| formula | symmetry | functional | result |
|---|---|---|---|
| CaMgOY2 | P4/mmm | r2SCAN meta-GGA | minimum yttrium–oxygen bond distance d_min 2.42 angstrom; minimum calcium–oxygen bond distance d_min 2.47 angstrom; minimum calcium–magnesium bond distance d_min 3.42 angstrom |
| La2NiS | Cmcm | r2SCAN meta-GGA | NN Ni–Ni separation 2.60 angstrom; minimum lanthanum–sulfur bond distance d_min 2.91 angstrom |
| Cu8Sc3Y | P3m1 | r2SCAN meta-GGA | NN Cu–Cu separation 2.49 angstrom; minimum scandium–copper bond distance d_min 2.80 angstrom; minimum yttrium–copper bond distance d_min 2.97 angstrom |
| CuSeO3 (copper selenite) | Pbca | r2SCAN+U | minimum selenium–oxygen bond distance d_min 1.69 angstrom; minimum copper–oxygen bond distance d_min 1.97 angstrom |
| LiAcNbN3 | C2/c | r2SCAN meta-GGA | minimum niobium–nitrogen bond distance d_min 1.98 angstrom; minimum lithium–nitrogen bond distance d_min 2.20 angstrom; minimum actinium–nitrogen bond distance d_min 2.78 angstrom |
| Cs2Zn3O4 | Ibam | r2SCAN meta-GGA | minimum zinc–oxygen bond distance d_min 1.94 angstrom; minimum cesium–oxygen bond distance d_min 3.10 angstrom |
| LaRuAsN | P4/nmm | r2SCAN meta-GGA | minimum arsenic–nitrogen bond distance d_min 1.88 angstrom; minimum lanthanum–nitrogen bond distance d_min 2.36 angstrom; minimum ruthenium–arsenic bond distance d_min 2.39 angstrom |
| Ca7Mg3 | C2/m | r2SCAN meta-GGA | minimum calcium–magnesium bond distance d_min 3.40 angstrom |
| Cl8Cu2NiRb | P-3 | r2SCAN+U+rVV10 | minimum copper–chlorine bond distance d_min 2.18 angstrom; minimum nickel–chlorine bond distance d_min 2.37 angstrom; minimum rubidium–chlorine bond distance d_min 3.42 angstrom |
| CeK2Se4Tl | P2/m | r2SCAN+rVV10 | minimum thallium–selenium bond distance d_min 2.90 angstrom; minimum cerium–selenium bond distance d_min 2.93 angstrom; minimum potassium–selenium bond distance d_min 3.26 angstrom |
| Cs2NaAg3F12 | R-3 | r2SCAN meta-GGA | minimum silver–fluorine bond distance d_min 1.92 angstrom; minimum sodium–fluorine bond distance d_min 2.25 angstrom; minimum cesium–fluorine bond distance d_min 3.08 angstrom |
| Pd6AgAu | P4/mmm | r2SCAN meta-GGA | minimum palladium–silver bond distance d_min 2.79 angstrom; minimum palladium–gold bond distance d_min 2.79 angstrom; NN Pd–Pd separation 2.79 angstrom |